{"formula": "amorphous In-Ga-Zn-O (In:Ga:Zn = 3:1:1)", "case": "Ga atom (with a share of the trapped electrons; neighbours O at 1.85, 1.85, 1.89 and 1.91 Å; nearest metal In at 2.95 Å; 2.2 Å from the defect) at an O vacancy (charge 0; the missing O was bonded to 3 In and 1 Ga; nearest metals In at 2.1 Å, In at 2.1 Å, Ga at 2.2 Å, In at 2.4 Å and In at 2.6 Å)", "xc": "HSE06 ΔSCF on r2SCAN geometries", "remark": "not checked against measurements; a learned potential made the glass; it may ionize in a larger cell", "core-level Ga 2p binding-energy shift (relative to its element's mean in the defect-free film) [eV]": 0.39}
{"formula": "W impurity at the bcc Mo Σ5 (310)[001] symmetric tilt GB", "case": "substitutional solute on the Mo site, 6.37 atoms nm⁻²", "xc": "LAK + Landauer transport", "remark": "the same calculation in r2SCAN missed its lab check on pure metals' clean boundaries; the solute hardly binds there; the solute's site lies off the boundary plane; may not be converged", "specific resistance added to the clean boundary's [fΩ m²]": 0.047, "specific resistance [fΩ m²]": 0.750, "mean electron reflection probability [%]": 47.1, "Landauer conductance per area [×10¹⁵ S/m²]": 0.6273}
{"formula": "an isolated pair of neutral B and W atoms", "case": "lowest electronic state found, head-on collision, by centre-of-mass energy", "xc": "scalar-relativistic MP2", "remark": "not checked against measurements; lacks spin-orbit coupling, which matters here", "distance of closest approach (at 1 eV) [Å]": 1.438, "distance of closest approach (at 3 eV) [Å]": 1.375, "distance of closest approach (at 10 eV) [Å]": 1.238, "distance of closest approach (at 30 eV) [Å]": 1.048, "distance of closest approach (at 100 eV) [Å]": 0.819, "distance of closest approach (at 300 eV) [Å]": 0.613}
{"formula": "amorphous In-Ga-Zn-O (In:Ga:Zn = 1:3:2)", "case": "O atom (bonded to 2 Ga and 1 Zn; 3.54 Å from the defect) at interstitial H (charge -1; as a hydroxyl; nearest metals Ga at 2.4 Å, Zn at 2.6 Å, In at 3.0 Å, Ga at 3.1 Å and Zn at 3.3 Å)", "xc": "r²SCAN", "remark": "not checked against measurements; a learned potential made the glass; metals trap two of the electrons, and in HSE06 such forms are almost never as stable as charge +1; includes a lasting rearrangement of the glass; without the cell's charged background, about 0.2 eV higher per unit of positive charge; with the core hole its sign may differ", "initial-state O 1s binding-energy shift (relative to its element's mean in the defect-free film) [eV]": -0.16, "initial-state O 1s binding-energy shift (relative to the same atom without the defect) [eV]": 0.09}